DFT results

[transition-state theory on r2SCAN+rVV10] amorphous Si36N22C28H54 (SiCN:H, [H] = 39 at.%), reaction Si-CH3 + NH3 → Si-NH2 + CH4 of one molecule with one Si-CH3 bond, scission of a representative 1.87 Å bond, with 1 N and 3 C around the attacked silicon and 3 H and 1 Si around the leaving carbon, whose other bonds lie 105°, 113° and 116° from it (remark: not checked against measurements; the glass is a bond-switching model; no tunnelling or back reaction): common logarithm of the preexponential factor A in s⁻¹ (T = 25 °C, zero-point contribution included) = 15.5, log10(k/s⁻¹) at 400 °C, with the molecule already next to the bond = 8.1, log10(r/s⁻¹) for the per-bond rate r at 400 °C and an equilibrium gas pressure of 1 bar = -11.7, common logarithm of the preexponential factor A in s⁻¹ (T = 400 °C, zero-point contribution included) = 14.5, log10(k/s⁻¹) at 900 °C, with the molecule already next to the bond = 10.6, log10(r/s⁻¹) for the per-bond rate r at 900 °C and an equilibrium gas pressure of 1 bar = -4.5
[transition-state theory on r2SCAN+rVV10] organosilicate glass (SiCOH) with two methyl groups to three Si (modelled as Si27C18O45H54), reaction Si-O + H2O → Si-OH + H-O of one molecule with one Si-O bond, at one 1.61 Å bond picked for a low transition state, with the attacked Si bonded to 4 O, and the leaving O to 2 Si at an angle of 133° to the bond (remark: not checked against measurements; the glass is a bond-switching model; no tunnelling or back reaction): common logarithm of the preexponential factor A in s⁻¹ (T = 25 °C, zero-point contribution included) = 13.4, log10(k/s⁻¹) at 400 °C, with the molecule already next to the bond = 3.8, log10(r/s⁻¹) for the per-bond rate r at 400 °C and an equilibrium gas pressure of 1 bar = -1.9, common logarithm of the preexponential factor A in s⁻¹ (T = 400 °C, zero-point contribution included) = 12.4, log10(k/s⁻¹) at 900 °C, with the molecule already next to the bond = 7.2, log10(r/s⁻¹) for the per-bond rate r at 900 °C and an equilibrium gas pressure of 1 bar = 1.1
[transition-state theory on r2SCAN+rVV10] amorphous SiOCN with 11% H (modelled as Si40O40N18C10H14), reaction Si-N + H2O → Si-OH + H-N of one molecule with one Si-N bond, at one 1.76 Å bond picked as typical, with the attacked Si bonded to 2 O and 2 N, and the leaving N to 3 Si at angles of 119° and 124° to the bond (remark: not checked against measurements; the glass is a bond-switching model; no tunnelling or back reaction): common logarithm of the preexponential factor A in s⁻¹ (T = 25 °C, zero-point contribution included) = 12.2, log10(k/s⁻¹) at 400 °C, with the molecule already next to the bond = -3.9, common logarithm of the preexponential factor A in s⁻¹ (T = 400 °C, zero-point contribution included) = 11.1, log10(k/s⁻¹) at 900 °C, with the molecule already next to the bond = 2.1, common logarithm of the preexponential factor A in s⁻¹ (T = 900 °C, zero-point contribution included) = 10.7
[transition-state theory on r2SCAN+rVV10] a-SiC:H (42 at.% H, Si40C44H60), reaction Si-Si + H2 → Si-H + H-Si of one molecule with one Si-Si bond, at one 2.4 Å bond picked as typical, with the attacked Si bonded to 3 C and 1 Si, and the leaving Si to 1 H, 1 C and 2 Si at angles of 106°, 107° and 115° to the bond (remark: not checked against measurements; the glass is a bond-switching model; other bonds change too; the highest of 2 saddles; a higher saddle may lie on the way; no tunnelling or back reaction): common logarithm of the preexponential factor A in s⁻¹ (T = 900 °C, zero-point contribution included) = 10.2